Computed values

formula, symmetry, functional, remark, formation energy [eV per atom], observed
CsScTe2, R3m, r2SCAN meta-GGA, -, -1.5, -
cesium sodium gallium iodide Cs2NaGaI4, No. 10, r2SCAN meta-GGA, -, -1.4, -
Cu3PS4, No. 215, LDA+SOC, doubtful: it includes the strain energy of another functional's geometry, -0.4, -
GaN, P42/mnm, MACE-MPA-0 (machine-learned potential), -, -0.5, GaN (P63mc): formation enthalpy = -160 kJ/mol